DFT results

compound; symmetry; functional; remark; result
Mg2TiGeO6; C2/m; r2SCAN+D3(BJ)-ATM; -; mh* (harmonic average over directions) 1.013 mₑ
SrInAlTeSe₃; Aem2, orthorhombic; DFT (PBEsol); doubtful; mh* (harmonic average over directions) 0.790 mₑ
BeHgZnTe₃ (beryllium mercury zinc telluride); Imm2, orthorhombic; GAM; -; mh* (harmonic average over directions) 0.142 mₑ
Cs₃Br₂Cl; Cmcm, orthorhombic; r2SCAN meta-GGA; -; "mh* (harmonic average over directions) 1.981 mₑ; highest Γ-point phonon frequency of the simulation cell 111.7 cm^-1; ΔH_mix relative to CsCl (P63/mmc) and CsBr (P63/mmc) 3.186 meV per atom"
MgThIBr₅; Cm, monoclinic; rVV10; -; "mh* (harmonic average over directions) 1.786 mₑ; G_Hill 4.78 GPa; Young's modulus (Voigt–Reuss–Hill average) 12.81 GPa; highest Γ-point phonon frequency of the simulation cell 278.6 cm^-1; ΔH_mix relative to MgThI₆ (P3̄1m) and MgThBr₆ (P3̄1m) 3.333 meV per atom; Poisson's ratio (Voigt–Reuss–Hill average) 0.340"
SrPb₃Se₄ (strontium lead selenide); Cmmm, orthorhombic; mBJ; doubtful; mh* (harmonic average over directions) 0.176 mₑ
Li2PtO3; C2/m; r2SCAN+D3(BJ); doubtful; mh* (harmonic average over directions) 4.069 mₑ
Cs₂PtCl₂Br₂; Pmm2, orthorhombic; rev-vdW-DF2; doubtful; mh* (harmonic average over directions) 4.564 mₑ
Li2BaTe2; P-3m1; DFT (PBEsol); -; "mh* (harmonic average over directions) 0.421 mₑ; G_Hill 17.33 GPa; Young's modulus (Voigt–Reuss–Hill average) 43.29 GPa; elastic stiffness coefficient c11 49.21 GPa; elastic stiffness coefficient c12 14.35 GPa"
Ba2ZnSeO6; Fm-3m; HSE06 hybrid DFT; doubtful; mh* (harmonic average over directions) 1.421 mₑ
PbZn₃TeSSe₂; Cm, monoclinic; DFT (PBEsol); -; "mh* (harmonic average over directions) 0.646 mₑ; G_Hill 17.82 GPa; Young's modulus (Voigt–Reuss–Hill average) 47.30 GPa; highest Γ-point phonon frequency of the simulation cell 276.0 cm^-1; Poisson's ratio (Voigt–Reuss–Hill average) 0.328; polycrystalline longitudinal sound velocity 3.410 km s⁻¹"
CsIrTe2; P-3m1; AK13; -; mh* (harmonic average over directions) 1.056 mₑ
KLiHgSe₂ (potassium lithium mercury selenide); I4̄m2, tetragonal; DFT (PBEsol); -; "mh* (harmonic average over directions) 0.193 mₑ; G_Hill 10.33 GPa; Young's modulus (Voigt–Reuss–Hill average) 27.29 GPa; elastic stiffness coefficient c11 58.22 GPa; elastic stiffness coefficient c12 8.87 GPa"
KNaS (potassium sodium sulfide); P6₃/mmc, hexagonal; DFT (PBEsol); -; mh* (harmonic average over directions) 0.699 mₑ
Ag₂FeInO₄ (silver iron indium oxide); C2/m, monoclinic; r2SCAN meta-GGA; doubtful; mh* (harmonic average over directions) 1.267 mₑ
LiNaAl₂S₄ (lithium sodium aluminum sulfide); I4̄, tetragonal; r2SCAN meta-GGA; doubtful: two programs disagree under PBEsol; mh* (harmonic average over directions) 1.948 mₑ